{"compound": "AgCuCdSnSe4", "space_group": "I-4", "method": "PBE0", "calculated widest gap near the Fermi level [eV]": 1.360, "calculated gap between filled and empty levels [eV]": 1.360}
{"compound": "ZrW4Mo5", "space_group": "P4/mmm", "system": "(110) face, 8.9 Å thick film", "method": "vdW-DF3-opt2", "density of states within about 0.2 eV of the Fermi level [states/eV per atom]": 0.798}
{"compound": "Cd2OS", "space_group": "Cmc21", "system": "(110) surface, 10.5 Å film", "method": "MS-B86bl", "remark": "doubtful: the cells may differ in a second way, such as a distortion that only some of them made, so their differences needn't come from the stated change", "ionization potential [eV]": 5.5}
{"compound": "Sc2Sn3Bi", "space_group": "I41/amd", "system": "neutral Bi-on-Sc antisite defect, 24-atom simulation cell", "method": "r²SCAN+SOC", "density of states within about 0.4 eV of the Fermi level [states/eV per atom]": 0.462}